Task: estimate the DFT-HSE06 result for Na2Ti(PO4)2 (space group P-3).
Answer: calculated band-gap energy 4.65 eV